Simulation summary

r²SCAN gives the (001) Al3 Mg1 Ni1 surface (space group P4/mmm, #123) (spin-unpolarized) a surface energy σ of 1.02 J/m².
r2SCAN+rVV10 gives the (001) In4 Pr1 Rh1 surface (space group Pmma, #51) a surface energy σ of 1.02 J/m².
GGA-PBEsol predicts that the (010) As1 Co2 Ge1 surface (space group P21/c, #14) (spin-unpolarized) has a surface energy σ of 1.85 J/m².
GGA-PBEsol gives the (001) surface of CeOs2Si2 (space group I4/mmm) a surface energy σ of 1.71 J/m².